Calculated properties

formula & space group & system & theory & remark & result & measured \\
\hline
Bi$_{8}$Rh$_{5}$ & #2 & - & r2SCAN+rVV10 & - & average volume per atom 24 Å3/atom & - \\
TaCoNi2 & Cmcm & - & r2SCAN & - & ρ 12.45 g/cc; cohesive energy 5.73 eV atom⁻¹; density of states at the Fermi energy 0.419 per eV per atom & - \\
(001)-oriented Pd$_{2}$Sr$_{2}$Zn surface & #71 & - & r2SCAN & - & γ$_{surf}$ 0.6 J/m² & - \\
Al$_{4}$B$_{12}$Co$_{26}$LiNi$_{14}$Pr & #160 & - & r2SCAN & - & shear modulus μ 97 GPa; E-modulus 252 GPa & - \\
F$_{7}$K$_{3}$Mg$_{2}$ & #139 & - & r2SCAN+rVV10 & - & ΔE$_{f}$ -3.5 eV atom⁻¹ & - \\
ClLa$_{3}$O$_{4}$ & #123 & - & r2SCAN & - & average volume per atom 20 Å3/atom & - \\
S$_{2}$Tb$_{2}$Te & #71 & - & r2SCAN & 4f levels left out & computed smallest direct band-gap energy E$_{g}$,dir 2.51 eV; computed E$_{g}$^SOC 2.05 eV & - \\
Sc2Ir3Al9 & Cmcm & (010) surface & r2SCAN & - & γ$_{surf}$ 1.7 J/m² & - \\
MgO$_{40}$Sc$_{4}$Ta$_{4}$Ti$_{8}$Zn$_{7}$ & #3 & - & HSE06 & - & computed E$_{gap}$ 4.2 eV & - \\
InPS$_{4}$ & #82 & - & r2SCAN & - & net magnetic moment μ 0.0 μB/atom & - \\
β-silicon carbide & - & wavelength: 589 & HSE06 with independent particles & - & linear absorption coefficient at a wavelength of 589 nm from HSE06 hybrid-functional bands 0 per μm; electronic dielectric constant ε$_{∞}$ (HSE06, IPA) 5.96 & electronic permittivity = 6.52 (3C, index squared extrapolated to zero photon energy, refractive index extrapolation) \\
InTe$_{2}$Y & #166 & carriers: both & HSE06 & - & m$_{e}$* (HSE06, lightest direction) 0.37 m0; maximum eigenvalue of the electron effective mass tensor at the HSE06 level 2.52 m0; assured DOS mass m$_{d}$* for electrons from HSE06 2.22 m0; HSE06 Fermi surface complexity factor for electrons 8.8; assured n-type complexity factor calculated with the HSE06 hybrid functional 8.8; min[E$_{CB2}$(k) − E$_{CB1}$(k)] for k near the CBM (HSE06) 0.47 eV & - \\
(0001)-oriented Ge$_{2}$I$_{4}$PtTe$_{2}$ surface & #164 & - & r2SCAN+rVV10 & - & ionization potential 4.7 eV & - \\
SiB3N4 & R-3m & (0001) surface & r2SCAN & - & γ$_{surf}$ 0.1 J/m² & - \\
tin monosulfide (SnS) & #198 & - & r2SCAN+rVV10 & - & ionisation energy of a hydrogen-like donor 26.3 meV; effective Bohr radius of a hydrogenic donor 15.8 angstrom; effective static dielectric constant seen by a point charge 17.2 & - \\
Al$_{3}$H$_{6}$B$_{2}$C$_{3}$P$_{5}$O$_{20}$ & #4 & - & r2SCAN & - & self-trapping energy for holes 0.40 eV; self-trapped hole (STH) level above E$_{v}$ 1.81 eV & - \\
ordered Ta$_{0.5}$Nb$_{0.5}$B & #31 & - & r2SCAN & - & average volume per atom 11 Å3/atom & - \\
ordered Ge$_{0.5}$Si$_{0.5}$Se$_{2}$ & #82 & - & r2SCAN+rVV10 & - & net magnetic moment μ 0.0 μB/atom & - \\
CuSiSr & #194 & - & r2SCAN & - & ΔE$_{f}$ -0.4 eV atom⁻¹ & - \\
LiMgN$_{2}$Y & #156 & - & r2SCAN & - & ΔE$_{f}$ -1.2 eV atom⁻¹ & - \\
BaCaF$_{8}$Zr & #15 & - & HSE06 & - & average volume per atom 14 Å3/atom & - \\
ordered Sn$_{0.5}$Si$_{0.5}$O$_{2}$ & #9 & - & r2SCAN & - & net magnetic moment μ 0.0 μB/atom & - \\
BiGaSe3 & Ama2 & - & an optimally tuned hybrid with spin-orbit coupling & - & computed E$_{gap}$ 1.6 eV & - \\
B$_{2}$Eu$_{3}$O$_{6}$ & #15 & - & HSE06 & - & computed E$_{gap}$ 2.4 eV & - \\